Computed values

PBE0-D3(BJ)//ωB97X-D3(BJ) run on gas-phase dissociative electron attachment e⁻ + Co(CO)2(NO)(py) → Co(CO)(NO)(py)⁻ + CO, py: pyridine (remark: not checked against measurements; the double hybrid and the other functionals disagree) finished: thermodynamic threshold (T = 0 K) = 0.20 eV
PBE0-D3(BJ)//ωB97X-D3(BJ) run on gas-phase ion-pair formation e⁻ + Si(NMe2)3(OiPr) → Si(NMe2)2(OiPr)⁻ + NMe2⁺ (rearranged) + e⁻ (remark: not checked against measurements) finished: thermodynamic threshold (T = 0 K) = 8.91 eV
CCSD(T)//ωB97X-D3(BJ) run on gas-phase ion-pair formation e⁻ + AlMe2(CH2SiMe3) → AlMe(CH2SiMe3)⁺ (rearranged) + CH3⁻ + e⁻ (remark: not checked against measurements) finished: thermodynamic threshold (T = 0 K) = 9.22 eV
B2GP-PLYP-D3(BJ)//ωB97X-D3(BJ) run on the gas-phase dissociative electron attachment e⁻ + NiCl2(tmeda) → NiCl(tmeda) + Cl⁻, tmeda: tetramethylethylenediamine (remark: not checked against measurements) finished: thermodynamic threshold (T = 0 K) = -0.35 eV
PBE0-D3(BJ)//ωB97X-D3(BJ) run on gas-phase ion-pair formation e⁻ + NbF4(OtBu) → NbF4⁻ + OtBu⁺ (rearranged) + e⁻ (remark: not checked against measurements) finished: thermodynamic threshold (T = 0 K) = 8.51 eV
B2GP-PLYP-D3(BJ)//ωB97X-D3(BJ) run on the gas-phase ion-pair formation e⁻ + PtHMe(cod) → PtHMe⁻ + cod⁺ + e⁻, cod: 1,5-cyclooctadiene (remark: not checked against measurements) finished: thermodynamic threshold (T = 0 K) = 10.49 eV
B2GP-PLYP-D3(BJ)//ωB97X-D3(BJ) run on the gas-phase ion-pair formation e⁻ + Pd(OH)(hfac) → Pd(hfac)⁺ + OH⁻ + e⁻, hfac: hexafluoroacetylacetonato (remark: not checked against measurements) finished: thermodynamic threshold (T = 0 K) = 9.39 eV
CCSD(T)//ωB97X-D3(BJ) run on the gas-phase dissociative electron attachment e⁻ + SbMe2(NEtMe) → SbMe2⁻ + NEtMe (remark: not checked against measurements) finished: thermodynamic threshold (T = 0 K) = 1.38 eV
CCSD(T)//ωB97X-D3(BJ) run on the gas-phase dissociative ionization e⁻ + MgPhCl → MgCl⁺ + Ph + 2 e⁻ (remark: not checked against measurements) finished: thermodynamic threshold (T = 0 K) = 10.87 eV
CCSD(T)//ωB97X-D3(BJ) run on gas-phase dissociative electron attachment e⁻ + MgCp(NCO) → Mg(NCO) + Cp⁻ (remark: not checked against measurements) finished: thermodynamic threshold (T = 0 K) = 1.88 eV